Computed values

## Ru(0001) + 1.0 F nm⁻² (terrace), etch step *RuO3 + *F → RuO3F(g) (the Ru is an adatom, and takes F from the terrace), simulation cell with a 1.01 nm² cross-section parallel to the surface
rev-vdW-DF2//r2SCAN+rVV10 results
remark: not checked against measurements; a structure isn't fully relaxed; its electronic state is in doubt; other bonds change too
energy change of the surface reaction up to the adsorbed products, without desorption: 0.25 eV

## decomposition of surface-bound MoO2Br to surface-bound MoOBr and oxygen adatom on Mo(321)
optB88-vdW//rev-vdW-DF2 results
remark: this method puts whole depositions too far uphill
energy of reaction with all species adsorbed separately: -0.36 eV